formula	symmetry	case	theory	remark	result
intermetallic UNi₄Sn	F-43m, No. 216	-	OFR2	-	DOS near E_F (about ±0.4 eV) 1.230 states/eV per atom; near-E_F spin polarization 45.14 %; maximum atom-resolved spin moment 1.317 μB
D019 Fe3Ge	P63/mmc	Ni substituting for Fe, 8.33% Ni	WC	-	DOS near E_F (about ±0.4 eV) 0.775 states/eV per atom; near-E_F spin polarization -28.62 %; net spin magnetization integrated over the cell 25.07 μB; maximum atom-resolved spin moment 2.357 μB
intermetallic IrPt₂Al₃	I4/mmm, No. 139	neutral Ir_{Pt} (next to 8 Al and 4 Ir), 24-site supercell	OFR2	-	DOS near E_F (about ±0.4 eV) 0.221 states/eV per atom
NbNi2Al	P63/mmc	Cd substituting for Al, 1 in 8	r2SCAN+SOC	doubtful: the average over energy may be far from the value at the Fermi level itself, and can even change the other way	DOS near E_F (about ±0.4 eV) 0.537 states/eV per atom